a-SiO2 with a surface OH coverage of 4.1 per nm², methanethiol adsorbed, 1.45 nm² cell, gas at 10 Pa; transition-state theory on optB88-vdW//r²SCAN+rVV10 (remark: not checked against measurements; one patch of a glass that a learned potential made; the slab has a lower form); common logarithm of the fraction of sites occupied by the intact molecule at equilibrium at 250 °C, disregarding reactions -4.5